Computed values

r2SCAN-D4/SMD//B3LYP-D4 run on Ge-Ge bond breaking by HF in aqueous germanium etching (cluster model Ge(GeH3)F2-GeH3), 1 M etchant, +3 explicit H2O, direct reaction, no adduct formed (remark: this method missed its lab check) finished: ΔG of the reactant complex vs. separated reactants (25 °C) = 25.2 kJ/mol, Gibbs free energy of the intermediate (bond cleaved, new group on the central atom) relative to the separated reactants at 25 °C = 132.3 kJ/mol, TS2 free energy vs. free reactants (2 H transfers, 25 °C) = 136.8 kJ/mol, relative free energy of the product complex (PC) at 25 °C, with the sum of the isolated reactants set to zero = 13.6 kJ/mol
transition-state theory on rev-vdW-DF2//r2SCAN+rVV10 run on clean TiN(100), (benzene)(1,3-cyclohexadiene)ruthenium adsorbed, 1.16 nm² surface unit cell (remark: not checked against measurements; the adsorbed molecule has a nearly broken bond) finished: Arrhenius desorption activation energy of the intact molecule at 250 °C = 0.85 eV, log10 of the first-order rate constant for molecular desorption in s⁻¹ at 150 °C = 8.4, log10 of the first-order rate constant for molecular desorption in s⁻¹ at 250 °C = 10.4, log10 of the first-order rate constant for molecular desorption in s⁻¹ at 350 °C = 11.7, log10 of the first-order rate constant for molecular desorption in s⁻¹ at 450 °C = 12.6
CCSD(T)//ωB97X-D3(BJ) run on gaseous OsI, name: osmium monoiodide (remark: not checked against measurements; includes a large, rough spin-orbit shift) finished: adiabatic ionisation energy = 8.10 eV, electron affinity (adiabatic) = 2.03 eV
B2GP-PLYP-D3(BJ)//ωB97X-D3(BJ) run on the gas-phase dissociative ionization e⁻ + MoOCl(OtBu) → MoCl(OtBu) + O⁺ + 2 e⁻ (remark: not checked against measurements) finished: thermodynamic energy threshold E_thr at 0 K = 20.61 eV
HSE06 on r2SCAN+rVV10 geometries run on halite-type Ga0.75Sc0.25N with gadolinium replacing 2.08% of the host cations, zero external stress, random alloy modelled by one Ga35Sc12GdN48 SQS (remark: not checked against measurements; 4f levels left out) finished: ΔE_VBM with respect to the wurtzite phase (aligned at anion sites) = 0.60 eV, lowest unoccupied level relative to that of the wurtzite phase, aligned at the anions = -0.41 eV
PBE0-D3(BJ)//ωB97X-D3(BJ) run on gas-phase dissociative electron attachment e⁻ + P(NMe2)3 → P(NMe2)2⁻ + NMe2 (remark: not checked against measurements) finished: thermodynamic energy threshold E_thr at 0 K = 2.27 eV
r2SCAN+rVV10 run on initially clean Mo(100) after adsorption of 10.1 Cl atoms per nm², surface unit cell of 0.79 nm² (remark: r2SCAN+rVV10's magnetism here may be an artefact) finished: mean Bader charge of added Cl bonded to 2 Mo = -0.54 e, d(Cl-Mo), mean for added Cl bonded to 2 Mo = 2.424 Å
ωB97M-V/C-PCM//B3LYP-D4 run on Ge–Si oxidation reaction between HO2⁻ and the Ge(OH)3–SiH3 molecular cluster model of SiGe in aqueous solution, 3 additional explicit water molecules, 1 M etchant, stepwise oxidation, alternative to the lowest pathway found (remark: this method missed its lab check; ωB97M-V's barriers for Ge and SiGe are far above those from measured etch rates) finished: Gibbs free energy barrier at 25 °C (largest rise from the reactants or any preceding minimum) = 83.1 kJ/mol
DFT (r2SCAN) run on InGaZnO4 [P2/m], Pt_Ga center, cation-ordered structure, lowest-energy configuration for each charge state (remark: not checked against measurements) finished: algebraically smallest eigenvalue of Pij, the elastic dipole tensor, in the -1 charge state with EF at the valence-band edge (positive if the crystal expands) = 2.4 eV, intermediate principal double-force moment of the defect (elastic dipole, positive = expansive), charge -1, Fermi level at the top of the valence band = 7.4 eV, highest principal component of the elastic dipole tensor, P_max (charge state -1, Fermi level at the valence band maximum, positive for expansion of the host) = 17.2 eV
DFT-PBEsol run on (110) rs-MgO/rs-BeO SL, 2 and 2 cation planes in turn, stress-free, space group P1, pseudocubic axes a ≤ b, single domain at 0 K and fixed strain (remark: not checked against measurements; the rock-salt cell is probably only metastable; r2SCAN+rVV10 misses the rise in permittivity seen in real (Be,Mg)O films) finished: lowest principal static k-value = 7.73, second-largest eigenvalue of the total (electronic + ionic) dielectric tensor = 9.14, maximum principal static relative permittivity = 11.3
scalar-relativistic MP2 run on Co + Ge system (two neutral atoms in free space), lowest state found, referenced to the free atoms (remark: not checked against measurements; far from CCSD(T), as second order isn't enough) finished: V(r = 1.2 Å) = 30.81 eV, V(r = 1.3 Å) = 16.78 eV, V(r = 1.4 Å) = 8.045 eV, V(r = 1.5 Å) = 2.524 eV, V(r = 1.6 Å) = -0.013 eV
DD-PBE0 on HSE06 geometries run on low quartz (SiO2), Mg_Si–N_O pair, spin-1 center in the +1 charge state, symmetry close to C1 finished: N↑ − N↓ summed over all Mg atoms = 0.00 electrons, N↑ − N↓ summed over all N atoms = 1.42 electrons, N↑ − N↓ summed over all O atoms = 0.52 electrons, N↑ − N↓ summed over all Si atoms = 0.06 electrons
r2SCAN on r2SCAN+rVV10 geometries run on hydroxylated monoclinic HfO2(-111), with 2.3 terminal OH and 2.3 bridging OH per nm², F atom (bonded to C, and to Hf of the surface) of intact adsorbed CHF3, coverage 0.76 per nm² finished: Bader charge on F in the ground state = -0.68 e, Bader charge on F in the core-hole state, including the charge of the hole = 0.04 e, extra electrons in the adsorbate's Bader volumes with the core hole relative to the ground state (overestimate of charge transfer) = 0.10
PBEsol (partly with r2SCAN force constants) + T-matrix and Boltzmann transport run on beta-Si3N4 [P63/m], As_N center, site N 6h, q=+2, As off-site (interstitial + vacancy type), w/o ph-e scattering, directional avg. (remark: the same calculation in r2SCAN missed its lab check on dopants that give free carriers; the defect's scattering is probably a little low; this method makes the pure crystal's conductivity far too high; a defect's relative effect may be much too large) finished: defect density required to reduce the lattice thermal conductivity by 10% at 300 K = 1.8e+18 per cm³, defect density required to reduce the lattice thermal conductivity by 50% at 300 K = 2.9e+19 per cm³
rev-vdW-DF2 run on adsorbed layer of hydrogen atoms on the Si termination of hexagonal-phase MoSi2(10-11), 1.07 nm² surface supercell finished: work function at an adsorbate density of 11.2 nm⁻² = 4.70 eV, average Bader charge per adsorbate at a coverage of 11.2 nm⁻² = -0.53 e, work function at an adsorbate density of 13.1 nm⁻² = 4.79 eV, average Bader charge per adsorbate at a coverage of 13.1 nm⁻² = -0.56 e, work function at an adsorbate density of 15.0 nm⁻² = 4.68 eV, average Bader charge per adsorbate at a coverage of 15.0 nm⁻² = -0.55 e
scalar-relativistic PBE0 run on an isolated pair of neutral P and S atoms, lowest electronic state found, relative to the separate atoms (remark: not checked against measurements) finished: V(r = 0.9 Å) = 100.4 eV, V(r = 1 Å) = 66.53 eV, V(r = 1.1 Å) = 41.87 eV, V(r = 1.2 Å) = 24.49 eV, V(r = 1.3 Å) = 12.82 eV, V(r = 1.4 Å) = 5.302 eV
hybrid DFT (HSE06) run on GaN, Al_Ga–V_Ga pair, -2 charge state, S = 1/2, symmetry close to C1 finished: N↑ − N↓ summed over all Al atoms = 0.00 electrons, N↑ − N↓ summed over all Ga atoms = -0.01 electrons, N↑ − N↓ summed over all N atoms = 1.01 electrons
B2GP-PLYP-D3(BJ)//ωB97X-D3(BJ) run on gas-phase ion-pair formation e⁻ + BCl2(OiPr) → BCl(OiPr)⁺ + Cl⁻ + e⁻ (remark: not checked against measurements) finished: thermodynamic energy threshold E_thr at 0 K = 7.76 eV
r2SCAN-D4//ωB97X-D3(BJ) run on gas-phase dissociative electron attachment e⁻ + HfMeCl3 → HfMeCl2⁻ + Cl (remark: not checked against measurements) finished: thermodynamic energy threshold E_thr at 0 K = 4.58 eV
PBEsol + Boltzmann transport run on Cu3Ti-type Cu3Sn, with lattice parameters ordered a < b (remark: the same calculation in r2SCAN missed its lab check) finished: phonon-limited electrical resistivity along a at 673 K = 12.2 micro-ohm cm, ρph along the b axis at 673 K = 13.8 micro-ohm cm, phonon-limited electrical resistivity along c at 673 K = 15.4 micro-ohm cm, phonon-limited electrical resistivity at 673 K, averaged over directions = 13.7 micro-ohm cm
r2SCAN on r2SCAN+rVV10 geometries run on clean RuAl(110), C atom (bonded to 3 H and N; one of 6 alike) of intact adsorbed Ta(NMe2)5, adsorption density 1.00 nm⁻² (remark: at best metastable, as a reacted form is lower) finished: Bader charge on C in the ground state = 0.29 e, Bader charge on C in the core-hole state, including the charge of the hole = -0.79 e, extra electrons in the adsorbate's Bader volumes with the core hole relative to the ground state (overestimate of charge transfer) = 0.64, highest minus lowest initial-state C 1s core-level shift (CLS) among like atoms = 0.08 eV
harmonic transition-state theory on rev-vdW-DF2 run on the reaction CH3CH2CH2CH3* → CH3CH2CH2CH2* + H* on Ir(211) (remark: this method missed its lab check on barriers) finished: log10 k_fwd (s⁻¹) at 200 °C = 9.5, log10 k_fwd (s⁻¹) at 300 °C = 10.0, log10 k_fwd (s⁻¹) at 400 °C = 10.3, log10(k_rev/s⁻¹) at 300 °C, per site at unit coverages = 4.4, log10 of the reactive sticking coefficient at 300 °C = -0.1
a mean-field microkinetic model on optB88-vdW//rev-vdW-DF2 (worse than guessing on published processes) run on thermal ALD of Ni2Si on Ni-terminated δ-Ni2Si(100) (axes b < a < c) from NiCl2, then SiH3N(CH3)2, doses: 10 Pa for 2 s then 100 Pa for 10 s, with 5 s purges (remark: this model missed its lab check; growth from the precursor alone may be false; some by-products' volatility is assumed; saturation is unsure, as dense layers rebuild the surface; unlimited, CVD-like growth from an endless supply of gas, off the film's composition, with solid C favoured; the amount may depend on the film's assumed reach) finished: net Ni atom uptake per ALD cycle at 300 °C = 43 atoms/nm², net Si atom uptake per ALD cycle at 300 °C = 86 atoms/nm², net Ni atom uptake per ALD cycle at 400 °C = 46 atoms/nm², net Si atom uptake per ALD cycle at 400 °C = 92 atoms/nm²
CCSD(T)//ωB97X-D3(BJ) run on gas-phase dissociative ionization e⁻ + Mo(O)MeCl → Mo(O)Me⁺ + Cl + 2 e⁻ (remark: not checked against measurements; some of this molecule's thresholds have a large triples correction) finished: thermodynamic energy threshold E_thr at 0 K = 12.17 eV